Simulation summary

Compound & Functional & Remark & Adsorption Gibbs free energy ΔG$_{ads}$(T, p) at T = 200 °C and p = 10 Pa, harmonic approximation [eV] & Adsorption Gibbs free energy ΔG$_{ads}$(T, p) at T = 300 °C and p = 10 Pa, harmonic approximation [eV] & Adsorption Gibbs free energy ΔG$_{ads}$(T, p) at T = 400 °C and p = 10 Pa, harmonic approximation [eV] \\
\hline
ring adsorbate cyclo[CH$_{2}$CH$_{2}$CH$_{2}$CH$_{2}$CH$_{2}$CH$_{2}$CH$_{2}$CH$_{2}$] on η2-CuAl(001) (Al/Cu-terminated, b < c < a) & optB88-vdW//rev-vdW-DF2 & the same calculation in rev-vdW-DF2 missed its lab check on binding energies & 0.49 & 0.74 & 0.98 \\